- pristine α-Al2O3(0001), N atom (bonded to 3 C, and to Al of the surface) of intact adsorbed NMe3, coverage 0.73 × 10¹⁴ cm⁻²: PBEsol ΔSCF on r²SCAN+rVV10 geometries N 1s core-electron binding energy (CEBE) from the adsorbate-free substrate's vacuum level on a scale anchored to one measured line 406.16 eV
- amorphous Si3N4 with 4.3 NH2 and 4.3 NH per nm², reaction [C2H3O2]* + HfCpCl3 → Cl* + [C2H3O2]Hf(C5H5)Cl2 (HfCpCl3 = trichloro(cyclopentadienyl)hafnium) at a full inhibitor layer of acetic acid (bound by AcOH + NH2* → C2H3O2* + NH3; 4.3 per nm²), 1.16 nm² cell: optB88-vdW//r²SCAN+rVV10 (remark: not checked against measurements; from a constrained structure, not a true saddle; its edge-sharing tetrahedra may be unusually reactive; one patch of a glass that a learned potential made; the slab has a lower form; the true top may be higher) transition-state energy relative to the separated reactants 0.21 eV, Ea from the adsorbed state 1.26 eV
- gas-phase dissociative electron attachment e⁻ + Zr(NMe2)2 → Zr(NMe2) + NMe2⁻: PBE0-D3(BJ)//ωB97X-D3(BJ) (remark: not checked against measurements; a ground state's spin is unsure) minimum energy thermochemically required for the reaction at 0 K 3.47 eV
- 4H-SiC(0001), with one H on each top Si atom, after adsorbing 1.0 HCl per nm², 0.98 nm^2 surface supercell: r²SCAN+rVV10 (remark: a rebuilt layer, which a real surface needn't reach; on the hexagonally stacked one of this polytype's two terraces; this method missed its lab check on level shifts) highest occupied energy level in the top half of the slab with respect to vacuum -6.50 eV, CBM of the slab's upper half vs. vacuum -3.45 eV
- gas-phase reaction Rh(Me-amd)(cod) + NH3 → Rh(NH2)(cod) + HMe-amd, Me-amd: N,N'-dimethylacetamidinato, cod: 1,5-cyclooctadiene: transition-state theory on ωB97M-V//PBE0-D3(BJ) (remark: not checked against measurements; the saddle lies below the separated products; the reactants first form a complex; the barrier from the reactants' complex may be much higher) log10 of the effective first-order rate constant in s⁻¹ for 100 Pa of coreactant at 200 °C -6.1, log10 of the effective first-order rate constant in s⁻¹ for 100 Pa of coreactant at 300 °C -3.3, log10 of the effective first-order rate constant in s⁻¹ for 100 Pa of coreactant at 400 °C -1.4
- (101) surface of α-cristobalite SiO2 with Si-CH3 groups at a coverage of 4.9 nm⁻², F atom (bonded to Si of the surface) of reacted NF3 (split into CH3F2N (with CH3 from the slab, with no bond to the surface) and F (on Si)), coverage 0.61 × 10¹⁴ cm⁻²: r²SCAN ΔSCF on r²SCAN+rVV10 geometries (remark: its lab check passed, but had no case like this; other products may be lower) F 1s core-electron binding energy (CEBE) from the adsorbate-free substrate's vacuum level on a scale anchored to one measured line 691.60 eV
- melt-quenched amorphous InGaZnO4 (quench rate 270 K/ps), O atom (bonded to 1 In, 1 Ga and 1 Zn; 3.52 Å from the defect) at an O vacancy (charge 0; the missing O was bonded to 2 In and 1 Zn; nearest metals Zn at 1.7 Å, In at 1.8 Å, In at 2.3 Å, Ga at 3.2 Å and Ga at 3.2 Å): HSE06 on r²SCAN geometries (remark: such values missed their lab check; a learned potential made the glass) ¹⁷O quadrupole coupling constant (C_Q) 5.59 MHz
- niobium trialuminide (Al3Nb) (space group I4/mmm), Al_{Nb}, Strukturbericht D0_22: PBEsol + dilute-defect thermodynamics (remark: not checked against measurements) effective formation energy at 300 °C in the stoichiometric crystal 2.65 eV, Arrhenius formation energy at 300 °C in Al-rich material (0.2 at.% excess Al) 0.32 eV, Arrhenius formation energy at 300 °C in Nb-rich material (0.2 at.% excess Nb) 4.39 eV